| formula | symmetry | theory | result |
|---|---|---|---|
| ScZr₂Rh | I4/mmm | r2SCAN | free-carrier plasma frequency 3.78 eV; Fermi velocity v_F (rms) 3.02 ×10⁵ m/s; ρ_0 × λ 11.3 ×10⁻¹⁶ Ω m²; lowest plasma frequency ω_p 2.79 eV; Drude plasma energy (maximum over directions) 4.19 eV; product of bulk resistivity and mean free path (ρ_0λ) along the optimal axis 9.32 ×10⁻¹⁶ Ω m² |
| ordered Cs₀.₅Rb₀.₅O₂ | C2/m | r2SCAN | saturation magnetisation μ_0M_s 0.18 T |
| Mn2TiV3(PO4)6 | P1 | r2SCAN+U | electron DOS effective mass 22 m_e; effective DOS N_c (T = 300 K) 2.6e+21 per cm³; energy separation to the next conduction band of the same spin 0.01 eV; hole density-of-states effective mass 11 m_e; N_v at room temperature 9.1e+20 per cm³; separation of the two highest valence bands in the VBM spin channel 0.11 eV |
| CsRb₂YF₆ | C2/m | r2SCAN shifted to the HSE06 gap | long-wavelength refractive index 1.43; high-frequency dielectric constant ε_∞ 2.04; optical constant n at 589 nm 1.44; birefringence Δn at long wavelengths 0.003; optical anisotropy Δn (589 nm) 0.003; reciprocal dispersive power 89 |
| Ba₂Sr₃In₅Sn | P6̄m2 | r2SCAN | unscreened Drude plasma energy 1.94 eV; smallest eigenvalue of the unscreened plasma frequency tensor 1.25 eV; ħω of the lowest plasmon 9.92 eV; −Re(ε)/Im(ε) at a wavelength of 633 nm 0.03; absorptance averaged over the solar spectrum in the opaque limit 44 %; light transmittance τ_v of a 10 nm layer 25 % |
| FrAg₂CuSe₂ | C2/m | r2SCAN+rVV10 | electron DOS effective mass 0.68 m_e; effective DOS N_c (T = 300 K) 1.4e+19 per cm³; energy of the next conduction band above the lowest one 0.09 eV; hole effective mass m_p* 0.72 m_e; hole density-of-states effective mass 0.79 m_e; N_v at room temperature 1.8e+19 per cm³ |
| KCoO2 | P4/nmm | r2SCAN+U | abs(C_Q) for Co 129 MHz; maximum cobalt nuclear quadrupole resonance (NQR) frequency 27.7 MHz |
| Y₅Fe₂S₂ | Cmcm | r2SCAN | V_zz(S) 2.08 ×10²¹ V/m²; S-site field-gradient asymmetry parameter 0.24; abs(C_Q) for S 3.49 MHz; maximum sulfur nuclear quadrupole resonance (NQR) frequency 1.76 MHz |